With r2SCAN meta-GGA, we obtain for Mg6Pd2Au (P-3m1) a spectral extent of optical hyperbolicity of 0.00 eV and an average interband ε₂ between 800 and 2500 nm of 30.
Calculations on In2GaBi (P21/m) with r²SCAN+rVV10 yield a spectral extent of optical hyperbolicity of 0.00 eV and an average interband ε₂ between 800 and 2500 nm of 74.